Computed values

Task: estimate the SevenNet-l3i5 (machine-learned potential) result for a (11-20)-oriented surface of hexagonal CaAlAsO (space group P6_3mc) (slab thickness = 5.8 Å).
Answer: E_surf 0.71 J m-2

Q: What does BLYP give for a (010)-oriented surface of orthorhombic SrCaAuAl (space group Amm2) (slab thickness = 4.4 Å) (remark: doubtful: it includes the strain energy of another functional's geometry)?
A: The E_surf is 0.55 J m-2.

Q: What does PBEsol give for a (001)-oriented surface of monoclinic IrInO4 (space group P2/c) (slab thickness = 5.3 Å)?
A: The E_surf is 1.26 J m-2.

Q: What does PBEsol give for the (110) surface of Ra2LaOsO6 (space group Fm-3m) (6.1 Å film) (remark: not the ground state)?
A: The E_surf is 1.08 J m-2.

Task: estimate the r²SCAN+D3(BJ) result for the (110) surface of Li2CaBr4 (space group C2/m) (4.0 Å film).
Answer: E_surf 0.30 J m-2

Q: What does HISS give for a (100)-oriented surface of tetragonal BeZnGe2As4 (space group I-42m) (slab thickness = 13.8 Å) (remark: doubtful: it includes the strain energy of another functional's geometry)?
A: The E_surf is 1.17 J m-2.

Q: What does LDA give for a (11-20)-oriented surface of rhombohedral MgSc4AgZn2 (space group R-3m) (slab thickness = 9.6 Å) (remark: doubtful: it includes the strain energy of another functional's geometry)?
A: The E_surf is 1.57 J m-2.

Q: What does HSE06 give for a (001)-oriented surface of tetragonal MgZrSb (space group P4/nmm) (slab thickness = 14.7 Å) (remark: doubtful: it includes the strain energy of another functional's geometry)?
A: The E_surf is 0.63 J m-2.

Task: estimate the r2SCAN result for a (010)-oriented surface of monoclinic Ca2AgGaN (space group P2_1/m) (slab thickness = 7.2 Å).
Answer: E_surf 0.98 J m-2

Task: estimate the SOGGA result for a (10-10)-oriented surface of hexagonal YPtSn (space group P-62m) (slab thickness = 12.9 Å) (remark: doubtful: it includes the strain energy of another functional's geometry).
Answer: E_surf 1.53 J m-2

Q: What does PBEsol give for a (001)-oriented surface of monoclinic MgZn2 (space group C2/c) (slab thickness = 12.1 Å)?
A: The E_surf is 0.58 J m-2.

Task: estimate the PBEsol result for a (311)-oriented surface of cubic ThS2 (space group Fm-3m) (slab thickness = 11.9 Å).
Answer: E_surf 1.05 J m-2

Q: What does LDA give for a (101)-oriented surface of tetragonal Ti5CuAl4 (space group P4/mmm) (slab thickness = 8.3 Å) (remark: doubtful: it includes the strain energy of another functional's geometry)?
A: The E_surf is 2.46 J m-2.

Q: What does MACE-MPA-0 (machine-learned potential) give for the (010) surface of Sc2CoSi2 (space group C2/m) (3.9 Å film)?
A: The E_surf is 1.75 J m-2.

Q: What does HISS give for a (010)-oriented surface of monoclinic Sr2InNbO6 (space group P2_1/c) (slab thickness = 8.6 Å) (remark: doubtful: it includes the strain energy of another functional's geometry)?
A: The E_surf is 1.29 J m-2.

Task: estimate the PET-OMat-S (machine-learned potential) result for a (110)-oriented surface of tetragonal NbNi2Al3 (space group P4/mmm) (slab thickness = 6.0 Å).
Answer: E_surf 1.71 J m-2